Within PBEsol, a 2D sheet of SnCdSSe is found to have an electron affinity of 3.74 eV. Ta₂W₃Ge₂Si₈ (Fmm2) (under biaxial strain of +3% in the (001) plane) was studied in PBEsol, where its density of states within about 0.4 eV of the Fermi level equals 0.259 states/eV per atom, its energy relative to the unstrained cell equals 33.92 meV/atom and its mean in-plane stress, positive in tension equals 12.22 GPa. Within PBE, polar orthorhombic ZrO₂ ((001) in-plane biaxial strain of +1%, no out-of-plane cell relaxation) (remark: doubtful) is found to have a mean electron mass of 2.00 m_e. Within TPSS, Pb₂ZrNbO₆ (P4/mmm) is found to have a volume of 14.1 Å³/atom. Within PBE, K₂LaLuTe₄ (C2/m) (remark: doubtful) is found to have a mean electron mass of 0.50 m_e. Ta₄CN₂ (I4/mmm) was studied in PET-MAD-S 1.6 (machine-learned potential), where its lowest optical phonon at the zone centre (negative if imaginary) equals 21.16 cm⁻¹. Within PBEsol, VW₂CN₂ (Cm) (under biaxial strain of +3% in the (010) plane) is found to have a volume of 10.1 Å³/atom. Within MACE-MPA-0 (machine-learned potential), ordered InP₀.₂₅As₀.₇₅ (R3m) (uniaxially strained by +1.2% along [112̄0]) is found to have a volume of 29.0 Å³/atom. CaF₂ (Fm3̄m) (uniaxially strained by -1.5% along [110]) was studied in PET-OMAD-S (machine-learned potential), where its energy relative to the unstrained cell equals 0.921 meV/atom and its uniaxial stress, positive in tension equals -1.516 GPa. Within vdW-DF-C09, WTiO₄ (Cmmm) (under +2.4% shear between [100] and [001]) is found to have a density of states within about 0.2 eV of the Fermi level of 0.587 states/eV per atom, an energy relative to the unstrained cell of 2.372 meV/atom and a shear stress of 2.911 GPa. SrCaSn₂O₆ (Pmma) (ordered, space group Pmma, 33% unlike pairs) was studied in r²SCAN+D3(BJ) (remark: doubtful: it includes the strain energy of another functional's geometry), where its energy relative to the Imm2 order equals 2.930 meV/atom. Ti3CuAl2 (P2/m) was studied in EAM (force field), where its bulk modulus equals 100 GPa. BaZrSb6 (C2/m) (-1.2% biaxial strain in the (001) plane) was studied in PBE, where its lattice constant a equals 15.09 Å, its lattice constant b equals 4.254 Å, its lattice constant c equals 9.672 Å, its density equals 6.217 g/cm³, its mean distance to the nearest neighbour equals 2.980 Å and its shortest distance from Sb to its first shell of neighbours equals 2.876 Å. WVO4 (I-4m2) (on the lattice of TiVO4) was studied in LAK, where its density of states within about 0.2 eV of the Fermi level equals 0.410 states/eV per atom, its spin polarisation near the Fermi level equals 86.40 % and its largest spin moment on one atom equals 2.018 μB. Within MACE-MPA-0 (machine-learned potential), TeSe₃ (Fmmm) is found to have a volume of 25.6 Å³/atom. Mn₃CuO₄ (R3̄m) was studied in MACE-MPA-0 (machine-learned potential), where its volume equals 11.1 Å³/atom. B2NP (Cm) (+2.4% uniaxial strain along [001]) was studied in GFN1-xTB (tight binding), where its energy relative to the unstrained cell equals 6.853 meV/atom and its uniaxial stress, positive in tension equals 9.512 GPa. Within r2SCAN, ZrMo₃N₄ (P3̄m1) (at 3 GPa) is found to have a volume of 10.4 Å³/atom. Within PBEsol, Mn₂CoO₃ (Immm) (under biaxial strain of -2.4% in the (001) plane) is found to have a density of states within about 0.2 eV of the Fermi level of 0.569 states/eV per atom, a spin polarisation near the Fermi level of 2.47 %, a largest spin moment on one atom of 3.997 μB, an energy relative to the unstrained cell of 7.582 meV/atom and a mean in-plane stress, positive in tension of -4.916 GPa. Within PET-OMat-S (machine-learned potential), Fe₉Co₅Ni₂ (P4/mmm) is found to have a bulk modulus of 169 GPa. WC-type VN (ε = +3% along [11̄00], all other strain components zero) was studied in LDA, where its lowest optical phonon at the zone centre (negative if imaginary) equals 562.8 cm⁻¹. PbZnSe2 (R-3m) (-3.6% biaxial strain in the (0001) plane) was studied in SevenNet-l3i5 (machine-learned potential), where its lowest optical phonon at the zone centre (negative if imaginary) equals -65.05 cm⁻¹. Within PBEsol, GeSi₅ (Imm2) (ε = +3% along [001], all other strain components zero) is found to have a mean distance to the nearest neighbour of 2.385 Å, a shortest distance from Ge to its first shell of neighbours of 2.421 Å and a longest distance from Ge to its first shell of neighbours of 2.433 Å. anti-CdCl2-type Cs2O (R-3m) (-2.4% biaxial strain in the (0001) plane) was studied in PBEsol (remark: without LO-TO splitting), where its top optical phonon equals 307 cm-1. K₃MoBr₆ (Fm3̄m) was studied in PBE (remark: doubtful: it includes the strain energy of another functional's geometry), where its energy of formation equals -1.52 eV/atom. Within rev-vdW-DF2, 4H-ZnS (P6₃mc) (P63mc starting geometry (form 2)) (remark: doubtful: it includes the strain energy of another functional's geometry) is found to have an energy relative to the P63mc (form 1) structure of 0.69 meV/atom. Within r2SCAN, K₂Zn₆O₇ (P4₂/mnm) (under biaxial strain of +0.75% in the (100) plane) is found to have a lattice constant c of 3.351 Å, a density of 4.898 g/cm³, a mean distance to the nearest neighbour of 2.044 Å, a shortest distance from O to its first shell of neighbours of 1.869 Å, a longest distance from O to its first shell of neighbours of 2.077 Å and a strain normal to the (100) plane of -0.555 %. Within PBE+D3(BJ), SrInSn (Pnma) is found to have a volume of 30.2 Å³/atom. Within PBEsol, zinc-blende SiC is found to have a calculated band gap of 1.23 eV. In the lab, SiC (F-43m) shows a band gap of 2.23 eV (3C, 298 K, indirect). Within PBEsol, CoCuAl (F4̄3m) is found to have a density of states within about 0.2 eV of the Fermi level of 0.857 states/eV per atom, a mean Fermi velocity of 2.938 10⁵ m/s, a largest spin moment on one atom of 0.000 μB and a spin polarisation near the Fermi level of -39.86 %. Within PBEsol, 2H-AlP is found to have a volume of 20.5 Å³/atom. Within PBE+D3(BJ), trigonal SbI₃ (remark: without LO-TO splitting) is found to have a top optical phonon of 165 cm-1. Measurements on SbI3 (R-3) find a highest zone-centre phonon of 177 cm⁻¹ (powder, Au mode, dispersed in Nujol, infrared absorption).